DFT results

Calculations on Sn substituting for In (site 6 of 6) in In6Te2Se3S in P3m1 (1 in 18) with PBE0 (remark: doubtful: the k-mesh, or the interpolation on it, may be too coarse) yield a calculated maximum bandgap in the neighbourhood of the Fermi energy of 0.967 eV, a total spin magnetic moment of the cell of 1 μ_B and a largest local magnetic moment (spin contribution) of 0.153 μ_B.
Calculations on BaPdAgZn in R3m with MACE-MPA-0 (machine-learned potential) yield a stiffness matrix element C44 of 12.50 GPa, a VRH Poisson's ratio of 0.310, a longitudinal acoustic velocity (polycrystalline average) of 3.041 km s⁻¹, a transverse acoustic velocity vT in polycrystalline form of 1.595 km s⁻¹ and a Debye temperature from elastic constants of 180.2 K.
With BEEF-vdW, we obtain for BaPb4Se5 in Immm an effective mass of electrons of 0.32 m_0.
With r²SCAN, we obtain for a Ni-on-Li substitution (Ni(Li)) (site 1 of 2) in Li2ZnGeSe4 in Pc (1 in 8) a total spin magnetic moment of the cell of 1 μ_B and a largest local magnetic moment (spin contribution) of 0.950 μ_B.